Q: What does HSE12 give for a two-dimensional crystal of manganese chromium oxide (MnCr₂O₈)?
A: The ionization potential is 10.23 eV.

Q: What does HSE06 give for a neutral Pt-on-B antisite in BaSrPt8B2 (space group P6/mmm) (36-atom cell, from the pure elements) (remark: doubtful: it includes the strain energy of another functional's geometry)?
A: The defect formation energy is 3.48 eV.

Task: estimate the rev-vdW-DF2 result for Bi6Te3S5 (space group Cm).
Answer: volume 29.4 Å³ per atom

Q: What does PBEsol give for InAsSnS (space group R3m)?
A: The density of states within about 0.4 eV of the Fermi level is 0.138 states/eV per atom.

Task: estimate the HSE06 result for the (1 0 0) surface of tetragonal intermetallic Ag₂In₃ (space group P4/mbm, No. 127) (11.2 Å thin film) (remark: doubtful: it includes the strain energy of another functional's geometry).
Answer: surface energy 0.51 J/m²

Q: What does PBEsol give for the (100) surface of Au3Ge2 (space group P-1) (4.9 Å film)?
A: The mean distance to the nearest neighbour is 2.531 Å, the distance between the film's outermost nuclei is 3.534 Å and the shortest distance between two atoms is 2.498 Å.

Task: estimate the EAM (force field) result for δ-Al3Ni2 (space group P-3m1).
Answer: volume 13.4 Å³ per atom

Measurements on undoped BP (zincblende, F-43m) find a band gap of 2.1 eV (300 K).
Q: What does DD-RSH-CAM give for Cu substituting for B in zinc-blende BP (space group F-43m) (1 in 27) (remark: doubtful: the moment doesn't fit the electron count, so bands are partly filled on this k-mesh)?
A: The calculated widest gap near the Fermi level is 0.740 eV, the calculated gap between filled and empty levels is 0.000 eV, the net spin moment of the cell is 0.750 μB and the largest spin moment on one atom is 0.132 μB.